Simulation summary

BaFeSi3 [I4mm] by HISS => density of states within about 0.4 eV of the Fermi energy 0.321 states/eV per atom
TaPt [Pmma] by BLYP => density of states within about 0.4 eV of the Fermi energy 0.571 states/eV per atom
SrAg4In8 [C2/m], neutral In_Ag center, 26 atoms/cell by DFT-r2SCAN => density of states within about 0.4 eV of the Fermi energy 0.327 states/eV per atom
Hf3Ti3Si4 [Amm2] by DFT-PBEsol => density of states within about 0.4 eV of the Fermi energy 0.693 states/eV per atom, enthalpy of mixing ΔH_mix from the P4/mbm end members Hf3Si2 and Ti3Si2 32.35 meV per atom
Ta2Nb3VN6 [P-6m2], Sn_Nb center (site 2 of 2), on 1 of 12 sublattice sites by MVS => density of states within about 0.4 eV of the Fermi energy 0.251 states/eV per atom
Sc4AsP2S [Cmmm] by r²SCAN+SOC => density of states within about 0.4 eV of the Fermi energy 0.243 states/eV per atom
CaLa3Te4 [P6_3/mmc] by v2-sregTM => density of states within about 0.4 eV of the Fermi energy 0.592 states/eV per atom
TiTaSn4 [I4/mcm] by r²SCAN+SOC => density of states within about 0.4 eV of the Fermi energy 0.571 states/eV per atom